DFT results

compound; symmetry; method; calculated minimum direct energy gap [eV]
SnGeO3; Cmcm; PBEsol; 0.705